Calculations on the tantalum carbide Ta₆C₅ [C2/m, #12] with r²SCAN yield a calculated band gap of 0.00 eV.
With PBEsol, we obtain for the chromium palladium cobalt oxide CrPd₃Co₂O₆ [C2/m, #12] (+1.5% (001) biaxial strain, out-of-plane dimension fixed) a calculated band gap of 0.00 eV.